{"formula": "Au₂ZnSiS₄", "sg": "Pmn2₁, #31", "xc": "r2SCAN", "remark": "without LO-TO splitting", "highest optical phonon frequency at Γ [cm-1]": 515}
{"formula": "CuRuLaCa", "sg": "Amm2, #38", "xc": "r2SCAN", "remark": "without LO-TO splitting", "highest optical phonon frequency at Γ [cm-1]": 196}
{"formula": "Zn₂Hg₂CdTe₅", "sg": "I4̄m2, #119", "xc": "Stillinger-Weber (force field)", "remark": "without LO-TO splitting", "highest optical phonon frequency at Γ [cm-1]": 267}
{"formula": "Hf₃S₃SeTe₂", "sg": "P31m, #157", "case": "+1.12% shear strain between [11-20] and [0001]", "xc": "rVV10", "remark": "without LO-TO splitting", "highest optical phonon frequency at Γ [cm-1]": 276}